## initially clean Si(100)-p(2×2) (asymmetric dimers) with 3.4 F/nm² added, recoil ejection of F from the surface, outermost F coordinated to 1 Si of the surface, kicked straight out along the normal, lateral cell area 1.18 nm², 0 K
DFT-r2SCAN results
bond length d_F–Si to the substrate before the impulse: 1.61 Å
net Bader charge of the kicked fluorine atom prior to recoil: -0.85 e

## α-quartz SiO2(0001) with 9.7 F per nm², recoil ejection of F from the surface, outermost F coordinated to 1 Si of the surface, kicked straight out along the normal, lateral cell area 1.44 nm², 0 K
DFT-r2SCAN results
bond length d_F–Si to the substrate before the impulse: 1.57 Å
net Bader charge of the kicked fluorine atom prior to recoil: -0.82 e
mean Bader charge on the bonded Si neighbors before the kick: 3.26 e